At the AM05 level, Ni<sub>2</sub>MnSi [#225] (remark: doubtful: it includes the strain energy of another functional's geometry) shows a formation energy of -0.42 eV/atom. At the PBEsol level, MnZrSr<sub>2</sub>O<sub>6</sub> [#123] shows a formation energy of -2.83 eV/atom. According to PBE, Ho2FeSe4 [Fd-3m] has a formation energy of -1.56 eV/atom. At the PBEsol level, GeZrO<sub>3</sub> [#221] shows a formation energy of -2.09 eV/atom. According to PBE, BiAg<sub>2</sub>PS<sub>4</sub> [#12] (remark: doubtful: it includes the strain energy of another functional's geometry) has a formation energy of -0.03 eV/atom. At the PET-MAD-S 1.6+D3(BJ) (machine-learned potential) level, NbIrS [#31] shows a formation energy of -0.51 eV/atom. According to PBE, Fe4C [P-43m] has a formation energy of 0.51 eV/atom. According to PW91, LiGaHf2O6 [Pmm2] has a formation energy of -2.56 eV/atom.